Computed values

[r2SCAN] oxygen interstitial solute in the (103)[010] symmetric tilt grain boundary of WSi2 with the C11b structure, most stable interstitial site, one solute atom per 1.00 nm² (remark: not checked against measurements): segregation energy from the WSi2 lattice interior, interstitial reference site (negative = stable segregation) = -1.55 eV